HfZrO4 in Pc, #7, Si_Hf–Si_Hf center, polar orthorhombic phase, Hf and Zr in alternate (001) planes, charge -1, spin 1/2, about C1 symmetry, nucleus: Hf with 7 O at 2.01 to 2.27 Å, 3.42 Å from the atom with the most spin by DFT-HSE06 (remark: hardly checked against measurements for such a metal; this charge is never the stable one; the isotropic part lacks core polarization) => smallest-magnitude principal value of the ¹⁷⁷Hf hyperfine tensor -5.16 MHz, intermediate-magnitude principal value of the ¹⁷⁷Hf hyperfine tensor -11.2 MHz, largest-magnitude principal value of the ¹⁷⁷Hf hyperfine tensor -12.4 MHz
α-cristobalite SiO2(101) with 4.9 single silanols per nm², band of the Si-O stretch of OH bonded to Si (mixed with the bend of OH bonded to Si; antisymmetric Si-O stretch of OH bonded to Si; 5 modes per cell) at the reacting site before the step Si-O-H* + HfCl4 → Si-O-HfCl3* + HCl (earlier: SiCl4 binds at O-H and loses Cl as HCl, then H2O replaces the grafted group's Cl with OH, releasing HCl (three times)), 1.6 nm² cell by rev-vdW-DF2 (remark: such values missed their lab check in r2SCAN+rVV10) => harmonic freq. (intensity-weighted avg.) 888 1/cm
anatase TiO2 in I41/amd, #141, point defect Mn_Ti, charge +1, spin 2, about Cs symmetry, nucleus: Mn with 6 O at 1.84 to 1.94 Å, part of the defect and with the most spin by DFT-HSE06 (remark: a lower, rearranged state exists; a state with opposed spins is lower; the ground state is unsure) => Voronoi spin population of the atom 2.842 electrons, PAW-sphere s spin population of the atom 0.012 electrons, p-projected spin magnetization within the atom's PAW sphere 0.024 electrons, atomic d spin population ρ_d (PAW sphere) 2.811 electrons
bare Ir(111), Ta atom (bonded to 4 N, and to Ir of the surface) of intact adsorbed Ta(NtBu)(NEt2)3, coverage 0.63 per nm² by r2SCAN ΔSCF on r2SCAN+rVV10 geometries (remark: not checked against measurements; less sure for a transition metal in a compound) => core-level Ta 4f7/2 binding-energy shift (relative to Ta bonded to 4 N in gaseous Ta(NtBu)(NEt2)3, after adding the adsorbate-free surface's work function) 0.64 eV, initial-state part of the Ta 4f7/2 shift (relative to Ta bonded to 4 N in gaseous Ta(NtBu)(NEt2)3, after adding the adsorbate-free surface's work function) 2.98 eV, final-state (screening) part of the Ta 4f7/2 shift (relative to Ta bonded to 4 N in gaseous Ta(NtBu)(NEt2)3, after adding the adsorbate-free surface's work function) -2.34 eV
initially bare GaAs(110), after adsorbing 5.9 F per nm², reaction HF(g) → F(surface) + 1/2 H2(g), 1.35 nm² cell by rev-vdW-DF2//r2SCAN+rVV10 (remark: r2SCAN+rVV10 missed its lab check on metals; a rebuilt layer, which a real surface needn't reach) => mean reaction energy between zero coverage and this coverage -0.70 eV
bare CoSi2(111), ending in a Si-Co-Si trilayer, surface Si atom (bonded to 3 Co, and to O of the adsorbate; 0.3 Å above the adsorbate-free surface's top heavy atom) beside intact adsorbed RuO4, coverage 0.91 per nm² by r2SCAN+rVV10 (remark: partly dissociated, with a bond stretched by over 18%; may be in another magnetic state; at best metastable, as a reacted form is lower; a bond of the surface opens) => min. Si-Co bond distance 2.30 Å, length of the longest silicon–cobalt bond 2.40 Å, distance from surface Si to the bonded O atom of the adsorbate 1.63 Å
bare Co(0001) surface, surface Co atom (bonded to 9 Co, and to O of the adsorbate; 0.1 Å above the adsorbate-free surface's top heavy atom; one of 2 alike) beside intact adsorbed acetone, coverage 1.19 per nm² by r2SCAN ΔSCF on r2SCAN+rVV10 geometries (remark: its calibration, in a metal, may not carry over; about the mean of a spin-split line) => E_B(Co 2p3/2) (E_F = 0, calibrated to one experimental line) 778.35 eV
clean amorphous Al2O3 surface, Cl atom (in Cl3Zr; bonded to Zr; one of 2 alike) of reacted ZrCl4 (split into Cl3Zr (on Al and O) and Cl (on Al)), coverage 0.90 per nm² by PBEsol ΔSCF on r2SCAN+rVV10 geometries (remark: its lab check passed, but had no case like this; one small patch, and a learned potential made the glass; other products may be lower) => binding energy E_b of the chlorine 2p3/2 level with respect to the vacuum level of the surface without adsorbates (calibrated to one measured line) 204.91 eV
amorphous indium-zinc oxide (1:1 In:Zn), In atom (bonded to 6 O; 3.51 Å from the defect) at interstitial H (charge -1; as H on metal; nearest metals In at 1.8 Å, In at 2.7 Å, Zn at 2.9 Å, In at 2.9 Å and Zn at 3.5 Å) by HSE06 on r2SCAN geometries (remark: such values missed their lab check, which had only other elements; a learned potential made the glass; the structure isn't a minimum in HSE06; usually not the lowest form at this charge) => ¹¹⁵In NMR quadrupolar coupling parameter C_Q 95 MHz
wurtzite AlN in P63mc, Mg on Al's site next to a vacancy of Al, net spin 3 μB at charge -1 and 2 μB at charge -2 by DFT-r2SCAN (remark: the spin is unsure; the pair isn't bound at some charges) => configuration coordinate displacement ΔQ for the -1/-2 transition 0.91 amu^½ Å, largest atomic displacement between the -1 and -2 charge states 0.08 Å
O diffusion along the coincidence-site-lattice interface between Rh(111) and N-terminated WC-structured TaN(0001), matched at 16:13 surface cells, rotated by 13.9°, TaN strained by 1.5% and 1.5% by DFT-PBEsol (remark: the same calculation in r2SCAN missed its lab check; an idealized interface) => excess energy of O on a substitutional site over the most favorable O configuration there 0.00 eV, energy of interstitial O above the most favourable O configuration there 1.05 eV
wet-etch step in which aqueous F⁻ breaks the Ge-O bond of the SiGe cluster model Ge(SiH3)3-OH, 3 further explicit waters, etchant at 1 mol/L, associative path by LC-ωPBE-D3(BJ)/SMD//B3LYP-D4 (remark: this method missed its lab check; the change with temperature is unreliable; rough, as its top isn't a saddle) => base-10 logarithm of the per-bond Eyring rate in s⁻¹ at 80 °C and an etchant concentration of 1 mol L⁻¹ -1.8
β-Ga2O3 in C2/m, #12, point defect P_O, on the O site with 3 Ga neighbours at a mean 1.91 Å, net spin 0 μB at charge +1 and 1 μB at charge 0, in a metastable form at charge +1 by DD-r2SCAN (remark: a lower electronic state was found; one charge is never the lowest (negative U); one vibration describes it poorly; from an extrapolated curve; such barriers missed their lab check, and real ones can be far lower) => classical electron-capture energy barrier from the crossing of the configuration-coordinate curves, initial charge +1 0.17 eV, Marcus barrier for electron capture in charge state +1 0.05 eV
amorphous mixed oxide of indium, gallium and zinc in the atomic proportions 1:1:2, O atom (bonded to 1 In, 1 Ga and 2 Zn; to 1 In, 1 Ga and 1 Zn without the defect; 2.96 Å from the defect) at an O vacancy holding two H (charge +2; as one H on metal and a hydroxyl; the missing O was bonded to 1 Ga and 2 Zn; nearest metals Ga at 1.9 Å, Zn at 2.0 Å, Zn at 2.5 Å, Ga at 3.3 Å and Zn at 3.4 Å) by LAK on r2SCAN geometries (remark: such values missed their lab check; a learned potential made the glass) => oxygen-17 quadrupolar coupling C_Q 3.86 MHz
surface decomposition of AlH2Cl* to AlHCl* + H* on the Al termination of Ni2Al3(10-11) by RPBE//rev-vdW-DF2 (remark: this method puts whole depositions too far uphill) => energy of reaction with all species adsorbed separately -0.18 eV
amorphous mixed oxide of indium, gallium and zinc in the atomic proportions 3:2:1, O atom (bonded to 3 In; 3.80 Å from the defect) at interstitial H (charge -1; as H on metal; nearest metals In at 1.8 Å, Ga at 2.4 Å, Ga at 2.9 Å, In at 2.9 Å and Zn at 3.0 Å) by HSE06 on r2SCAN geometries (remark: such values missed their lab check; a learned potential made the glass; usually not the lowest form at this charge) => oxygen-17 quadrupolar coupling C_Q 5.96 MHz
reaction Al(CH3CH(CH2)CH3)2(dmap)* → Al(CH3CH(CH2)CH3)(dmap)* + CH3CH(CH2)CH3* on Al-terminated NiAl(100), dmap: 1-dimethylamino-2-propoxide by RPBE//rev-vdW-DF2 (remark: this method puts whole depositions too far uphill) => energy of reaction with all species adsorbed separately -0.99 eV
silylation Cu(acac)2 + SiHCl3 → Cu(SiCl3)(acac) + acacH in the gas phase, Hacac: acetylacetone (enol), acac: acetylacetonate by ωB97X-D3(BJ) => ΔS_r(T = 298 K, P = 1 bar) 33.3 J/(mol K), ΣZPE(products) − ΣZPE(reactants) 4.7 kJ mol⁻¹
wurtzite (B4) ZnO with a bare (10-10) surface, surface Zn atom (bonded to 3 O, and to F of the adsorbate; 1.0 Å below the adsorbate-free surface's top heavy atom; one of 3 alike) beside reacted MoF6 (split into F5MoO (with O from the slab, on Zn) and F (on Zn)), coverage 0.75 per nm² by PBEsol ΔSCF on r2SCAN+rVV10 geometries (remark: its lab check passed, but had no case like this; other products may be lower) => Zn 2p3/2 core-level shift with respect to the substrate line 0.20 eV
fluorinated monoclinic HfO2(001) surface with 7.6 bridging F atoms per nm², Cl atom (bonded to Hf of the surface) of reacted HCl (split into Cl (on Hf) and H (on O)), coverage 0.95 per nm² by HSE06 ΔSCF on r2SCAN+rVV10 geometries (remark: not checked against measurements; one of several forms of this termination; the surface is metastable, as it has a lower form; other products may be lower) => Cl 2p3/2 binding energy shift relative to Cl bonded to H in gas-phase HCl -3.69 eV
the reaction CH3O* → CH3* + O* on Hf/N-terminated HfN(100) by harmonic transition-state theory on r2SCAN+rVV10//rev-vdW-DF2 (remark: the same calculation in rev-vdW-DF2 missed its lab check on barriers) => log10(k_f/s⁻¹) at 200 °C -8.6, log10(k_f/s⁻¹) at 300 °C -5.0, log10(k_f/s⁻¹) at 400 °C -2.4, base-10 logarithm of the per-site reverse rate constant in s⁻¹ at 300 °C and unit coverages -12.5
m-ZrO2, point defect Ru_Zr, charge +2, spin 1, about C1 symmetry, nucleus: O with 1 Ru at 2.11 Å, 3 Zr at 2.22 to 2.32 Å and 2 O at 2.38 to 2.40 Å, 2.11 Å from the atom with the most spin by r2SCAN on HSE06 geometries (remark: the ground state is unsure; in a test radical the isotropic part was over 25% off the all-electron value) => ¹⁷O A_iso 1.18 MHz, anisotropic part b of the ¹⁷O hyperfine interaction (A∥ = a_iso + 2b) 3.99 MHz
elementary step HCN* → CH* + N* on Si-terminated WSi2(112) (tetragonal phase) at an initial N* coverage of 12.1 nm⁻², 1.24 nm² cell by rev-vdW-DF2 (remark: this method missed its lab check on clean surfaces' barriers; the surface itself rearranges; the layer rearranges into a lower form than its reference; the layer has a lower arrangement that the search missed; the barrier may be too high, as the path starts above the reactants' lowest state; the saddle has no imaginary mode on a rigid slab; counts from the reactant's rearranged layer; the top may be too high, as its layer is in a higher form than the reactant's; may include a further rebuilding of the surface; a lower path, on which other bonds change too, may exist; the barrier may be too low, as DFT didn't follow the whole path) => forward activation barrier from the adsorbed reactant 1.86 eV
amorphous indium-zinc oxide (5:1 In:Zn), O atom (bonded to 4 In; 2.41 Å from the defect) at interstitial H (charge -1; as H on metal; nearest metals In at 1.9 Å, In at 2.0 Å, In at 2.9 Å, Zn at 3.1 Å and Zn at 3.4 Å) by HSE06 on r2SCAN geometries (remark: such values missed their lab check; a learned potential made the glass; usually not the lowest form at this charge; the sign means little, as η is near 1) => oxygen-17 quadrupolar coupling C_Q 0.90 MHz
amorphous mixed oxide of indium, gallium and zinc in the atomic proportions 2:1:3, In atom (bonded to 6 O; 2.71 Å from the defect) at interstitial H (charge +1; as a hydroxyl; nearest metals In at 2.5 Å, In at 2.6 Å, Ga at 2.6 Å, Zn at 2.7 Å and In at 2.7 Å) by LAK on r2SCAN geometries (remark: such values missed their lab check, which had only other elements; a learned potential made the glass) => ¹¹⁵In NMR quadrupolar coupling parameter C_Q 208 MHz
interstitial H in a non-crystalline In-Ga-Mg mixed oxide (In:Ga:Mg = 1:1:1 by moles of metal), mean over samples by HISS (remark: a learned potential made the glass; not checked against measurements) => thermodynamic transition level (+1/-1) below E_C (most favorable site per charge state, only hydride configurations at q = -1) -0.27 eV, trap depth below E_C of the (+1/-1) level, with the energetically preferred site taken for each charge 0.06 eV
Pd at the Σ17 (410)[001] symmetric tilt grain boundary in fcc Cu, one solute atom per 0.79 nm² by DFT-PBEsol (remark: the same calculation in r2SCAN missed its lab check) => minimum segregation energy over all sites, relative to a substitutional site in bulk Cu (negative if bound) -0.49 eV
Au_5 on clean RuAl(110), lowest form found, unreacted with the surface by r2SCAN+rVV10 (remark: this method missed its lab check; the program warned about an electronic state; the slab's magnetism may be an artefact) => binding energy per atom relative to isolated adatoms (positive = bound) 0.21 eV, E_f/atom, referenced to the bulk metal -0.07 eV, mean adsorption energy per atom relative to free atoms (positive = exothermic) 3.88 eV, energy required to break up into separate 3- and 2-atom clusters on the surface 0.58 eV
near-interface C dangling bond backed by three Si, SiO2 on the polar faces of 4H-SiC, model 2, 0.8 Å into the 4H-SiC from interface 2, the C face, (000-1), of 4H-SiC against SiO2, total charge 0, reaction: C• + H2 → C-H + H by RPBE (remark: one path at one site in one model; no saddle lies above both ends; the same calculation in HSE06 missed its lab check) => apparent reaction barrier measured from the isolated neutral dangling bond and gaseous H2 1.35 eV
layered hexagonal GaN doped with 33.3 cat% Lu, held flat, clamped to the wurtzite phase's (0001) plane at +1% biaxial strain, one quasi-random Ga32Lu16N48 cell by DFT (LDA) (remark: not checked against measurements) => energy relative to the wurtzite film 286.5 meV per formula unit
thermal ALD of MoSi2 on Si-terminated tetragonal MoSi2(112) from Mo(N(CH3)2)4, then SiH4, then H2, doses: 10 Pa for 2 s then 100 Pa for 10 s then 100 Pa for 10 s, with 5 s purges by a mean-field microkinetic model on optB88-vdW//rev-vdW-DF2 (worse than guessing on published processes) (remark: this model missed its lab check; growth from the precursor alone may be false; the model has no sink for the precursor's carbon, so any that stays limits growth; unlimited, CVD-like growth from an endless supply of gas, off the film's composition, with solid Mo2C favoured) => net per-cycle Mo growth at 400 °C 6000 atoms/nm²
Si2CN4 in Aea2, #41, point defect Gd_C by DD-RSH-CAM (remark: this method missed its lab check on levels) => ZPL (e⁻ capture at q = 0) 3.75 eV, lattice reorganization energy λ (e⁻ capture, initial q = 0) 1.65 eV, photoluminescence peak energy for radiative recombination of a conduction-band electron with the defect in charge state 0 2.10 eV, emission linewidth at room temperature for electron capture by the 0 charge state 0.84 eV